Computed values

zinc-blende CdTe, Si(Cd) by DD-RSH-CAM → distance from the Si atom to its nearest neighbour, Te (charge +2) 2.54 Å, displacement of the Si atom from the lattice site (charge +2) 0.01 Å, distance from the Si atom to its nearest neighbour, Te (charge +1) 2.64 Å, displacement of the Si atom from the lattice site (charge +1) 0.12 Å, distance from the Si atom to its nearest neighbour, Te (charge 0) 2.75 Å, displacement of the Si atom from the lattice site (charge 0) 0.30 Å